1. Hf2NbN3 in Immm, neutral N vacancy (site 1 of 2), 30-atom cell, from the pure elements: PBEsol defect formation energy 3.1 eV